Formula	Space group	Case	Method	Remark	Result	experiment
Sr3TiAl2O9	P-3m1	V_{Sr}^0 defect (site 1 of 2), supercell size: 45 atoms	M11-L	-	density of states within about 0.4 eV of the Fermi energy 0.665 states/eV per atom	-
Pd3Au3Cu2 (100)	Immm	5.9 Å slab	vdW-DF3-opt2	-	workfunction 5.4 eV	-
RbNa2Au3Bi2	R-3m	Sr_{Rb} defect, 1 out of 4	MACE-MPA-0 (machine-learned potential)	-	energy of substitution -0.9 eV	-
Fe3Sn7	Im-3m	B_{i}^0 defect, 40-atom supercell, Fe-rich conditions	SCAN+rVV10	doubtful: it includes the strain energy of another functional's geometry	ΔEf 1.4 eV	-
CoNiSi	Pnma	(001) surface, 7.0 Å film	HISS	doubtful: it includes the strain energy of another functional's geometry	surface energy σ 2.3 J/m^2	-
In5GaNAs5	P1	-	HSE06	-	theoretical electronic gap between occupied and empty levels 0.104 eV	-
Y2VO5	C2/c	In substituting for V, 1 in 4	PBEsol+U	-	total magnetic moment per cell 2 Bohr magnetons; largest atomic spin magnetic moment 0.955 Bohr magnetons	-
Au2GaSn2	Cmc21	Cd_{Ga} defect, 1 out of 6	PBEsol	-	energy of substitution 0.4 eV	-
Ca2Bi3	C2/m	-	HSE06	-	density of states within about 0.2 eV of the Fermi energy 0.374 states/eV per atom	-
ordered W0.5Mo0.5Ge (11-20)	P-6m2	7.9 Å slab	HSE06	doubtful: it includes the strain energy of another functional's geometry	surface energy σ 2.3 J/m^2	-
ZnO (11-20)	R3m	4.8 Å slab	r²SCAN	-	IP 6.0 eV	ZnO (P63mc): ionisation energy 8 eV (approximate)
MgIn2HfO6	R3	neutral Mg-on-In antisite (site 1 of 2), 40-atom cell, from the pure elements	optB86b-vdW	doubtful: it includes the strain energy of another functional's geometry	ΔEf -0.5 eV	-
Ca2Cu3ZnGe4	P-4m2	V_{Ca}^0 defect, supercell size: 30 atoms	PBEsol	-	density of states within about 0.4 eV of the Fermi energy 0.356 states/eV per atom	-
Y2AgSn	P4/mmm	-	rMS-RPBEl	-	formation energy from the elements -0.6 eV/atom	-
WRh3	P63/mmc	Ga_{W} defect, 25% Ga-doped	r2SCAN+SOC	-	density of states within about 0.4 eV of the Fermi energy 0.746 states/eV per atom	-
CuZn3Ga	Cmcm	-	HSE06	-	theoretical VBM–CBM gap 0.0 eV	-
MgY2S3	P-3m1	V_{S}^0 defect (next to 3 Mg and 3 Y), supercell size: 24 atoms	PBEsol	-	density of states within about 0.4 eV of the Fermi energy 0.267 states/eV per atom	-
PdAu7	Fm-3m	V_{Pd}^0 defect, supercell size: 32 atoms	PBEsol	-	density of states within about 0.4 eV of the Fermi energy 0.294 states/eV per atom	-
FeAs4	C2/m	(110) surface, 10.5 Å film	PBEsol	-	density of states within about 0.2 eV of the Fermi energy 0.478 states/eV per atom	-
Ba2UNiO6	Fm-3m	Cl_{O} defect, 1 out of 18	HSE06	doubtful	theoretical maximum gap around the Fermi energy 2.253 eV	-
ZrGe5N8	I-4	neutral Ge vacancy (site 1 of 2), 28-atom cell	r²SCAN	-	theoretical maximum gap around the Fermi energy 0.439 eV; theoretical electronic gap between occupied and empty levels 0.439 eV	-
PtNi2Ga	I-4m2	neutral Ga-on-Pt antisite, 32-atom cell, from the pure elements	r2SCAN+rVV10	-	ΔEf 0.0 eV	-
Cs2VF4	I4/mmm	-	r2SCAN+D3(BJ)-ATM	not the ground state; doubtful: it includes the strain energy of another functional's geometry	formation energy from the elements -3.1 eV/atom	-
In4NP3	Amm2	Ru_{In} defect (next to 4 P), 1 out of 16	PBEsol	-	theoretical electronic gap between occupied and empty levels 0.000 eV	-
CdO	Pm-3n	-	r²SCAN	-	theoretical VBM–CBM gap 0.6 eV	CdO (Fm-3m): optical gap 2.5 eV
PtAuBi2 (11-20)	R-3m	8.0 Å slab	r2SCAN+rVV10	-	workfunction 4.4 eV	-
Bi3Sb3S4Te5	P1	-	PET-OMAD-S+D3(BJ) (machine-learned potential)	-	GH 22.12 GPa; VRH-averaged elastic modulus E 56.96 GPa; Poisson's ratio νH in the Hill approximation 0.288	-
Ba7Sb4O (010)	C2/m	8.5 Å slab	HSE06	-	theoretical VBM–CBM gap 1.0 eV	-
Y2BiTe	R-3m	S_{Te} defect, 1 out of 7	LDA	-	density of states within about 0.4 eV of the Fermi energy 0.393 states/eV per atom	-
MnCo2Ge	Fm-3m	Mg_{Ge} defect, 1 out of 8	SevenNet-l3i5 (machine-learned potential)	-	energy of substitution 1.0 eV	-
CrCo7	Fm-3m	-	r2SCAN-L	-	density of states within about 0.4 eV of the Fermi energy 1.214 states/eV per atom; spin polarization near EF -22.54 %; largest atomic spin magnetic moment 1.834 Bohr magnetons	-
MgScAu4Al2	R-3m	V_{Mg}^0 defect, supercell size: 32 atoms	r²SCAN	-	average outward displacement of the defect's nearest neighbors -0.222 Å; largest displacement magnitude among host-lattice atoms 0.535 Å	-